{"compound": "HfAuB4", "space_group": "P6/mmm, no. 191", "method": "LDA (VWN)", "calculated band-gap energy [eV]": 0.00}
{"compound": "NpAu2Sn2", "space_group": "I4/mmm, no. 139", "method": "DFT-LDA", "remark": "not the ground state", "calculated band-gap energy [eV]": 0.00}
{"compound": "Cs2GeBr3Cl2I", "space_group": "Cm, no. 8", "method": "DFT (PBEsol)", "volume per atom [Å^3/atom]": 34.1}
{"compound": "SrFeAl2", "space_group": "P21/m", "method": "hybrid DFT (HSE06)", "E_form [eV/atom]": -0.06}
{"compound": "Pb3Zn2S5", "space_group": "I-4m2", "method": "MACE-MPA-0 (machine-learned potential)", "lowest q = 0 optical phonon frequency ν_opt (minus sign if imaginary) [cm⁻¹]": -39.10}
{"compound": "MoCrSb4", "space_group": "Cm", "method": "DFT (r2SCAN)", "min. Cr–1NN distance [angstrom]": 2.733, "longest Cr–X distance (X = first-shell neighbor) [angstrom]": 3.054}
{"compound": "TaMoAsP", "space_group": "Imm2, no. 44", "system": "+0.75% strain applied along the [100] axis", "method": "PET-OMat-S (machine-learned potential)", "elastic strain energy [meV atom⁻¹]": 0.510, "axial stress under uniaxial loading (tensile positive) [GPa]": 1.291}
{"compound": "U2NBiS2", "space_group": "P-4m2, no. 115", "method": "DFT (r2SCAN)", "net spin moment [μB per atom]": 0.94}